crystal & functional & remark & shortest distance to an Nb atom at the most stable adsorption site [Å] & adatom z coordinate at its ground-state site, with the clean surface's topmost atom at z = 0 [Å] & Bader charge in the most favourable adsorption site [e] & adatom local spin magnetic moment, magnitude, by Hirshfeld analysis at the energetically most favourable site [Bohr magnetons] \\
\hline
lone Co adatom on two epitaxial Nb monolayers strained to the in-plane lattice of the underlying Ta(110) & r2SCAN+rVV10 & functionals disagree on its spin; the added element's arrangement is assumed & 2.47 & 1.75 & -0.52 & 1.80 \\